Calculated properties

At the LAK on r2SCAN geometries level, an O atom (bonded to 4 In; 3.32 Å from the defect) at interstitial H (charge +1; as a hydroxyl; nearest metals In at 2.6 Å, In at 2.7 Å, In at 2.8 Å, In at 2.9 Å and In at 3.1 Å) in amorphous In2O3 (remark: such values missed their lab check; a learned potential made the glass) shows a ¹⁷O NMR quadrupolar coupling parameter C_Q of -2.21 MHz. According to r2SCAN+rVV10 + harmonic transition-state theory on rescaled r2SCAN geometries and vibrations, migration of the F interstitial in Ru (elemental ruthenium) (P63/mmc) (along the fastest direction [001], p(F2) = 1 bar, assuming a dilute solution and no compound formation) (remark: not checked against measurements; reaching this path from the most stable site may cost more) has a base-10 logarithm of the permeability in atoms per meter per second at 100 °C of -32.6, a base-10 logarithm of the permeability in atoms per meter per second at 400 °C of -10.2 and a base-10 logarithm of the permeability in atoms per meter per second at 800 °C of 0.2.